Simulation summary

Q: What does MACE-MPA-0 (machine-learned potential) give for a neutral tungsten vacancy defect in tetragonal Nb2WCo9 [P4/mmm] (48-atom cell, from the pure elements)?
A: The energy of formation is 3.03 eV.

Task: estimate the PBEsol result for rhombohedral Y2BiTe [R-3m].
Answer: Θ_D (elastic) 229.8 K

Task: estimate the r²SCAN result for a neutral iron vacancy defect in tetragonal GdFe2B2 [I4/mmm] (25-atom cell, from the pure elements) (remark: doubtful: it includes the strain energy of another functional's geometry).
Answer: energy of formation 2.59 eV

Task: estimate the PBEsol result for a palladium substitutional on indium in NaCl-type indium arsenide (1 in 16).
Answer: D(E) averaged from about 0.4 eV below to about 0.4 eV above E_F 0.506 states/eV per atom

Q: What does MS-PBEl give for the (010) surface plane of monoclinic In2Ga3P4As [Cm] (4.0 Å film) (remark: doubtful: it includes the strain energy of another functional's geometry)?
A: The surface energy is 0.46 J/m².

Q: What does r²SCAN+D3(BJ) give for an indium substitutional on tantalum in rhombohedral tantalum disulfide [R-3m] (8.33% In) (remark: doubtful: the cells may differ in a second way, such as a distortion that only some of them made, so their differences needn't come from the stated change)?
A: The D(E) averaged from about 0.4 eV below to about 0.4 eV above E_F is 0.293 states/eV per atom.

Task: estimate the WC result for tetragonal TiTaCu [P4/nmm].
Answer: D(E) averaged from about 0.2 eV below to about 0.2 eV above E_F 0.948 states/eV per atom

Q: What does WC give for the (001) surface plane of monoclinic IrSbP [P2_1/c] (5.8 Å film) (remark: doubtful: it includes the strain energy of another functional's geometry)?
A: The surface energy is 1.45 J/m².

Task: estimate the PBEsol result for Fe substituting for Ni (site 3 of 3) in Ca2IrNi4Sb3 [C222] (1 in 12).
Answer: ΔE_sub 0.28 eV

Task: estimate the PBEsol result for a zinc substitutional on copper in cubic copper vanadium selenide [P-43m] (1 in 12).
Answer: ΔE_sub 0.27 eV

Task: estimate the r²SCAN+rVV10 result for a 2D sheet of tetragonal CrPO5 [P4/n] (1 layer).
Answer: maximum local spin moment 0.870 μB

Q: What does PET-OMAD-S+D3(BJ) (machine-learned potential) give for trigonal LiLuSTe [P3m1]?
A: The compression modulus is 46 GPa.

Task: estimate the vdW-DF2 result for the (100) surface plane of orthorhombic CuAsSe [Pnma] (17.4 Å film).
Answer: D(E) averaged from about 0.2 eV below to about 0.2 eV above E_F 0.096 states/eV per atom

Task: estimate the r²SCAN result for a neutral Te vacancy in rock-salt PbTe [Fm-3m] (32-atom cell, Te-rich) (remark: doubtful).
Answer: energy of formation 2.29 eV

Task: estimate the PET-OMat-S (machine-learned potential) result for the (0001) surface plane of rhombohedral Au2SnSb2 [R-3m] (8.0 Å film).
Answer: surface energy 0.42 J/m²

Task: estimate the r²SCAN result for Li substituting for Ga in LaScGa2 [P4/mmm] (5% Li).
Answer: D(E) averaged from about 0.4 eV below to about 0.4 eV above E_F 0.591 states/eV per atom

Q: What does r²SCAN give for the (101) surface plane of tetragonal Zr4PtSi [P4/mcc] (4.2 Å film)?
A: The work function is 3.70 eV.

Q: What does HSE06 give for the (010) surface of K2AuAgO4 [Amm2] (4.3 Å film)?
A: The ionization potential is 4.62 eV.

Task: estimate the PBEsol result for hexagonal W2Rh3Co3 [P-6m2].
Answer: a 5.296 Å and lattice constant c 4.171 Å

Task: estimate the BEEF-vdW result for the (110) surface plane of tetragonal TiFe2In [P4/mmm] (4.2 Å film) (remark: doubtful).
Answer: work function 4.41 eV

Q: What does PBEsol give for tetragonal CePdAl3 (remark: doubtful: the average over energy may be far from the value at the Fermi level itself, and can even change the other way)?
A: The D(E) averaged from about 0.4 eV below to about 0.4 eV above E_F is 2.548 states/eV per atom.

Task: estimate the r²SCAN50 result for Cd substituting for Zn in ZnInPS [R3m] (1 in 7).
Answer: calculated maximum gap around the Fermi energy 3.965 eV and calculated E_gap (HOMO-LUMO) 3.965 eV

Q: What does PBEsol give for a neutral osmium vacancy defect in hexagonal UOs3B2 [P6/mmm] (36-atom cell)?
A: The spin polarization ratio near the Fermi energy is 22.12 %.

Q: What does r²SCAN give for a hydrogen substitutional on oxygen in rutile vanadium dioxide [P4_2/mnm] (1 in 16)?
A: The a is 4.549 Å, the lattice constant c is 2.840 Å, the ⟨d_NN⟩ (dopant site, 3-fold coordination) is 2.053 Å and the relative variation of the volume per atom is 0.766 %.

Task: estimate the PET-OMat-S (machine-learned potential) result for the (11-20) surface plane of trigonal Ta2V2CN3 [P3m1] (7.8 Å film).
Answer: surface energy 1.42 J/m²

Q: What does r²SCAN give for orthorhombic SiGe3C4 [Amm2]?
A: The average distance from Ge to its 4 nearest neighbors is 1.974 Å.

Task: estimate the PBEsol result for the (110) surface of half-Heusler LuPtSb [F-43m] (11.4 Å film).
Answer: mean nearest-neighbour (NN) spacing 2.731 Å, slab thickness between the outermost nuclei 9.432 Å and minimum interatomic distance 2.639 Å

Q: What does r²SCAN give for a nickel substitutional on platinum in tetragonal TaPt [P4/nmm] (1 in 16)?
A: The ΔE_sub is 0.92 eV.

Q: What does r²SCAN+rVV10 give for Mg substituting for In (next to 1 As and 3 Sb) in InAlAsSb [P3m1] (1 in 8) (remark: doubtful: the moment doesn't fit the electron count, so bands are partly filled on this k-mesh)?
A: The net magnetic moment of the simulation cell (spin only) is 0.556 μB and the maximum local spin moment is 0.070 μB.

Q: What does SOGGA11 give for Cu substituting for Fe in Li2FeSiO4 [Pmn21] (1 in 4)?
A: The net magnetic moment of the simulation cell (spin only) is 13 μB and the maximum local spin moment is 3.697 μB.

Task: estimate the rVV10 result for orthorhombic TiTe5 [Cmcm] (remark: without LO-TO splitting).
Answer: highest-frequency Γ mode without LO–TO splitting 251 cm-1

Task: estimate the PBEsol result for the (100) surface of Fe2PdAl2B2 [Cmmm] (5.8 Å film).
Answer: magnetic moment 0.25 μ_B/atom